Simulation summary

| Crystal | Space group | System | Functional | Calculated electronic band gap [eV] |
|---|---|---|---|---|
| Na$_{2}$TaNbO$_{6}$ | R3 | -1% biaxial strain in the (0001) plane | AM05 | 2.8 |